Computed values

When DyPdAl in Pnma is calculated with r2SCAN, the ΔH_f is -0.9 eV atom⁻¹.

When GdNa2Cl5 in Pnma is calculated with r2SCAN, the computed VBM–CBM gap is 3.8 eV.

We ran r2SCAN on Gd2Hf2O7 in Fd-3m and found that its ΔH_f is -3.8 eV atom⁻¹.

We ran r2SCAN on the RuCoNb (116) surface in I4mm and found that its γ_surf is 2.6 J m-2.

We ran r2SCAN, against HSE06's band edges on a beryllium interstitial defect in ν-dysprosium borate in P-1 (remark: 4f levels left out) and found that its donor energy level below the bottom of the conduction band is 2.37 eV, its acceptor level above the VBM is 5.76 eV and its depth of the defect's deepest level from the nearer band edge is 2.37 eV.

We ran r2SCAN+rVV10 on the InHg2AgTe4 (110) surface in I-4 and found that its γ_surf is 0.4 J m-2.

We ran r2SCAN+rVV10 on Sn2Ge4Te7 in R-3m and found that its G is 13 GPa and its elastic modulus is 36 GPa.

We ran r2SCAN on chalcopyrite BeSiAs2 and found that its G is 64 GPa and its elastic modulus is 153 GPa.

We ran G0W0 with spin-orbit coupling on ordered Sn0.875Si0.125O2 in Immm and found that its computed VBM–CBM gap is 3.6 eV.

We ran HSE06 on TiBa4N4 in P-1 and found that its computed VBM–CBM gap is 1.7 eV.

When the Mo2VO6 (101) surface in P42/mnm is calculated with r2SCAN, the vacuum work function is 5.5 eV.

We ran the study of a defect in HSE06 (with r2SCAN's lattice and size correction) on a substitutional chlorine impurity at the oxygen site in Ti7Zr5O24 in Pc and found that its depth of the defect donor level from the conduction band edge (HSE06 hybrid functional) is 0.87 eV and its HSE06-calculated depth ΔE of the deepest defect level from the closer of E_c and E_v is 0.87 eV.

We ran r2SCAN on Sc2MgC in R-3m and found that its ΔH_f is -0.5 eV atom⁻¹.

We ran PBEsol on Ti5Si4 in P41212 and found that its B_0 is 153 GPa.

When AlAg6Li2 in P42/mnm is calculated with r2SCAN, the G is 24 GPa and the elastic modulus is 66 GPa.

We ran r2SCAN+rVV10 on MgSr in Pm-3m and found that its ΔH_f is -0.1 eV atom⁻¹.